First-principles data

Task: estimate the DFT (r2SCAN) result for the (110) surface of Sc4ZrRh5 [P4/mmm] (9.0 Å film).
Answer: mean density of states in a window of roughly ±0.2 eV centred on E_F 0.569 states/eV per atom

Task: estimate the r2SCAN+SOC result for the (111) surface of Pd3Ag [Pm-3m] (4.5 Å film) (remark: doubtful).
Answer: mean density of states in a window of roughly ±0.2 eV centred on E_F 1.377 states/eV per atom

Q: What does optPBE-vdW give for a (110)-oriented La3IrPt surface [#12] (8.2-Å-thick slab)?
A: The mean density of states in a window of roughly ±0.2 eV centred on E_F is 0.951 states/eV per atom.

Q: What does MGGAC give for a (100)-oriented CaPtGeSi2 surface [#107] (6.4-Å-thick slab) (remark: doubtful)?
A: The mean density of states in a window of roughly ±0.2 eV centred on E_F is 0.384 states/eV per atom.

Q: What does DFT (LDA) give for the (110) surface of Rh2In5 [C2/m] (11.1 Å film)?
A: The mean density of states in a window of roughly ±0.2 eV centred on E_F is 0.481 states/eV per atom.

Task: estimate the mBEEF result for a (100)-oriented ScRhPtSn surface [#119] (4.2-Å-thick slab).
Answer: mean density of states in a window of roughly ±0.2 eV centred on E_F 0.448 states/eV per atom

Q: What does HSE12 give for a (100)-oriented Mo3CoNi2Si3 surface [#44] (7.4-Å-thick slab)?
A: The mean density of states in a window of roughly ±0.2 eV centred on E_F is 0.266 states/eV per atom.

Task: estimate the BLYP result for a (100) surface slab of Fe7Ni3 (t_film ≈ 13 Å, surface ∥ parent {110}_cubic, outermost Fe → Co).
Answer: mean density of states in a window of roughly ±0.2 eV centred on E_F 1.028 states/eV per atom, spin polarization ratio near the Fermi energy -48.56 % and largest atomic spin magnetic moment 2.562 μ_B

Q: What does BEEF-vdW give for the (001) surface of Hf5Bi4 [I4/m] (7.6 Å film)?
A: The mean density of states in a window of roughly ±0.2 eV centred on E_F is 0.896 states/eV per atom.

Task: estimate the DFT-PBEsol result for Ba3In2Bi4 [#12].
Answer: mean density of states in a window of roughly ±0.2 eV centred on E_F 0.262 states/eV per atom, G_H 12.87 GPa, Young's modulus E in the Hill approximation 33.64 GPa, Poisson's ratio (Voigt–Reuss–Hill average) 0.307, v_L (polycrystal) 2.511 km s⁻¹ and shear sound speed (polycrystalline) 1.326 km s⁻¹

Task: estimate the DFT-PBEsol result for the (11-20) surface of CaRuO3 [R-3c] (11.0 Å film).
Answer: mean density of states in a window of roughly ±0.2 eV centred on E_F 0.625 states/eV per atom, spin polarization ratio near the Fermi energy -4.40 % and largest atomic spin magnetic moment 0.720 μ_B

Q: What does r2SCAN+rVV10 give for a (0001)-oriented Co3Ni3Cu surface [#176] (10.0-Å-thick slab)?
A: The mean density of states in a window of roughly ±0.2 eV centred on E_F is 0.946 states/eV per atom, the spin polarization ratio near the Fermi energy is -67.31 % and the largest atomic spin magnetic moment is 2.040 μ_B.

Q: What does r2SCAN+D3(BJ) give for a 2D sheet of MgZnBi [#12] (3-layer)?
A: The mean density of states in a window of roughly ±0.2 eV centred on E_F is 0.185 states/eV per atom.

Task: estimate the hybrid DFT (HSE06) result for the (100) surface of CuFeSb [P4/nmm] (3.8 Å film).
Answer: mean density of states in a window of roughly ±0.2 eV centred on E_F 0.212 states/eV per atom, spin polarization ratio near the Fermi energy -32.84 % and largest atomic spin magnetic moment 3.255 μ_B

Task: estimate the DFT (LDA) result for a (0001)-oriented TaIr3 surface [#166] (11.1-Å-thick slab).
Answer: mean density of states in a window of roughly ±0.2 eV centred on E_F 0.726 states/eV per atom

Task: estimate the DFT-PBEsol result for a (10-10)-oriented Co2Ga2Ge surface [#164] (6.8-Å-thick slab).
Answer: mean density of states in a window of roughly ±0.2 eV centred on E_F 0.799 states/eV per atom